Crystal; Symmetry; System; Method; Remark; Result
amorphous SiO2 with 4.1 OH/nm²; -; "band of the Si-O stretch of OH bonded to Si (mixed with the motion of the slab's own bonds; the lower in wavenumber of 2 such; one mode per cell) at the reacting site before the step O-H* + (O)2Hf(C5H5)(NMe2)* → (O)3Hf(C5H5)* + HNMe2 (earlier: HfCp(NMe2)3 binds at O-H and loses NMe2 as HNMe2, then the grafted group loses NMe2 as HNMe2 to another O-H), 1.5 nm² per periodic cell"; r2SCAN+rVV10; "such values missed their lab check in r2SCAN+rVV10; one small patch, and a learned potential made the glass"; "vibrational frequency in the harmonic approximation 919 1/cm; harmonic wavenumber with deuterium substituted for hydrogen 918 1/cm"
an O vacancy near the interface of HfO2/SiO2 on Si(001); -; 0.1 Å into the amorphous HfO2 from interface 3, the second interface of SiO2 with HfO2, at a site bonded to 2 Hf + 1 Si; TASK; "one site in one model; a metastable level in HSE06; a lower structure may be missing; the same calculation in HSE06 missed its lab check"; E_t − E_v (+2/+1), Si 0.99 eV
NH2NH on Ir(111) in the presence of preadsorbed acac (3.1 ligands/nm²); -; 1.61 nm² cell, acac: acetylacetonate; rev-vdW-DF2; "the layer rearranges into a higher form than its reference, and a lower one may exist; the layer has a lower arrangement that the search missed; the search may have missed a lower arrangement of the layer"; "net adsorbate charge (Bader partitioning of the electron density) -0.12 e; adsorption-induced work function change -0.09 eV; highest harmonic vibrational frequency of the adsorbate 3351 1/cm"
fluorinated (-111)-oriented slab of monoclinic HfO2 with 18.3 × 10¹⁴ fluorine atoms per cm²; -; "reaction HfBr3* + F* + HBr(g) → HfBr4* + HF(g) at a top Hf atom (originally bonded to 6 F; already out on the surface, 6.3 Å from its lattice site), rebuilt surface geometry, in-plane cell area 1.31 nm²"; HSE06-D3(BJ)//r2SCAN+rVV10; "not checked against measurements; a state may be metastable; the surface has many rebuilt forms, and lower ones may exist; the surface is metastable, as it has a lower form"; reaction energy of ligand uptake 0.33 eV
SnAu; #194; NiAs structure, sheared on the (0001) plane in the [1-100] direction, all other stresses zero; r²SCAN; -; "length of the most stretched Au–Sn bond at 13% shear strain 3.134 Å; length of the most stretched Au–Sn bond at 14% shear strain 3.168 Å; length of the most stretched Au–Sn bond at 17.5% shear strain 3.309 Å"
fragmentation of surface-bound Al(C2H5)3 into Al(C2H5)2 and C2H5 adsorbates on Al-terminated Al3Ta(110) after preadsorption of 7.2 × 10¹⁴ Cl atoms/cm²; -; slab cell with a surface area of 1.4 nm²; RPBE//rev-vdW-DF2; "the surface itself rearranges; the layer rearranges into a lower form than its reference; the barrier may be far too high, as the path may not begin at the reactant's lowest pose; counts from the reactant's rearranged layer; the top may be too high, as its layer is in a higher form than the reactant's; may include a further rebuilding of the surface; the reactant is unbound in this method, so this means little"; activation energy from the adsorbed reactant 0.54 eV
reaction [FeBr(H2O)5]²⁺(aq) + Br⁻(aq) ⇌ [FeBr2(H2O)4]⁺(aq) + H2O; -; -; r2SCAN-D4/SMD//B3LYP-D4 with no outer waters; "the same calculation in ωB97M-V/SMD missed its lab check; the method's mean absolute error on like measurements is 10.1 log units"; log10 of the stability constant at 25 °C 10.8
otherwise clean (110)-oriented AlAs surface; -; "reaction AsH2* + H* → AsH* + H2(g) (elimination from an adsorbed fragment; the group's H leaves with the other site's H, and its As atom bonds to that site) at two bonded surface atoms (Al-AsH2 and As-H), in-plane supercell area 1.36 nm²"; ωB97M-V//r2SCAN+rVV10; not checked against measurements; reaction energy to the separated products 0.69 eV
SrO-terminated (001) face of tetragonal SrTiO3, bare to begin with, after each of 0.8 O per nm² is replaced by 2 Br; -; 1.21 nm² slab cell; rev-vdW-DF2//r2SCAN+rVV10; -; change in the vacuum level from the unmodified surface, with potentials aligned deep in the slab 1.76 eV
reactant complex (RC) for the abstraction ScBr3(g) + GeH3(g) → ScBr2(g) + GeH3Br(g); -; in the doublet electronic state; r2SCAN-D4//ωB97X-D3(BJ); not checked against measurements; enthalpy relative to the separated reactants at 298 K -54.5 kJ mol⁻¹
a-Si2N2O (1.7 NH2 nm⁻², 3.4 OH nm⁻², 3.4 NH nm⁻²); -; "etch step (*O)SiF3 + H2O(g) → *OH + SiF3(OH)(g) (H2O breaking the last Si-O back bond; once the site has reacted with 2 HF; the site also has a dative bond to *NH2), the Si whose 1.77 Å bond is severed, initially bonded to F (1.64, 1.64, 1.67 Å), N (1.74 Å) and O (1.77 Å), simulation cell of 1.18 nm²"; RPBE//r2SCAN+rVV10; "not checked against measurements; one patch of a glass that a learned potential made; one site of one small amorphous model; the reference surface relaxed to a lower form; the surface is metastable, as it has a lower form"; "pre-reaction adsorption energy (negative = favorable) -0.30 eV; overall reaction energy at the best site identified (reactants and products both separated) -0.95 eV"
bare Rh(111); -; "C atom (bonded to 3 H and Si; one of 3 alike) of intact adsorbed SiMe3(OH), coverage 1.01 per nm²"; r2SCAN ΔSCF on r2SCAN+rVV10 geometries; its lab check passed, but had no case like this; E_B(C 1s) (E_F = 0, calibrated to one experimental line) 283.93 eV